Simulation summary

RPA@r2SCAN gives cubic SnFe₂Zr (Fm3̄m, no. 225) a formation enthalpy of -0.3 eV per atom.